First-principles data

When a 5-atom Ta cluster on Si(111), with one CH3 on each top Si atom (lowest form found, unreacted with the surface) is calculated with GGA-PBEsol (remark: the same calculation in r2SCAN+rVV10 missed its lab check; rests on an intact structure that is metastable against reacting with the surface), the energy per metal atom referenced to the bulk phase of the metal is 3.50 eV, the E_b/n relative to isolated gas-phase atoms (positive = bound) is 5.43 eV and the binding energy relative to separate adsorbed clusters of 3 and 2 atoms (positive if bound) is 6.38 eV.